Within LDA, the NaCl-type neptunium nitride(001) surface (9.6 Å film) is found to have a total magnetic moment per atom of 1.54 μB per atom.
NiPdCo3 (Cmcm, orthorhombic) was studied in BEEF-vdW, where its total magnetic moment per atom equals 1.20 μB per atom.